Y2Ti3O7S2 (space group Cmc21) was studied in DFT-HSE06, where its computed band gap in the presence of spin-orbit coupling equals 1.96 eV and its energy above the convex hull of competing phases equals 43 meV atom⁻¹.
orthorhombic ZnRb2H4 (space group Pnma, #62) was studied in DFT-HSE06, where its computed Eg equals 5.19 eV.
A dilute Cu solute in Hf2WC3 (space group Immm) was studied in DFT-r2SCAN, where its ΔH_sol(Cu) equals 2.48 eV, its enthalpy of solution of Cu at saturation equals 2.48 eV, its relaxation volume of the Cu solute equals 9.6 Å³ and its solution enthalpy difference (at saturation minus from the element) equals 0.00 eV.
TiP-type HfAs (space group P63/mmc) was studied in DFT-r2SCAN, where its mass per unit volume equals 10.65 g/cc, its energy above the convex hull of competing phases equals -192 meV atom⁻¹, its E_coh equals 5.77 eV per atom and its density of states at the Fermi level equals 0.29 per eV per atom.
the orthorhombic Hf2Ca3O7(110) surface (space group Cmc21, #36) was studied in DFT-r2SCAN, where its surface energy γ equals 1.25 J m⁻².
Within DFT-r2SCAN, hexagonal PtCaSr2AsTe2 (space group P63/mmc, #194) is found to have a formation energy from the elements of -1.58 eV per atom.
Within DFT-r2SCAN, layered perovskite Ti3La2K2O10 is found to have an average volume per atom of 13.2 Å^3/atom.
Within DD-r2SCANH with spin-orbit coupling, 1T-ZrS2 (space group P-3m1, #164) is found to have a computed Eg of 1.95 eV. Measurements on it find a band gap of 1.68 eV (C6, indirect).